Compound; Theory; Remark; Dissociation energy at 0 K [eV]
the gas-phase dissociation SnF4(CO)⁻ (in loosely held pieces) → SnF3(CO)⁻ (as loosely held pieces) + F; ωB97M-V//ωB97X-D3(BJ); not checked against measurements; 2.83